First-principles data

InAlAsSb in R3m by DFT (PBE) -> cell volume per atom 30 A^3/atom